Computed values

Within r2SCAN, CuNiSiSr (R3m, No. 160) (in the unit cell of SrNiCuGa) is found to have a bulk resistivity at room temperature of 16.1 μΩ cm.
Cu4HfIr (F-43m, No. 216) was studied in PET-OMat-S (machine-learned potential) (remark: without LO-TO splitting), where its maximum zone-center phonon frequency (no LO-TO splitting) equals 357 cm⁻¹.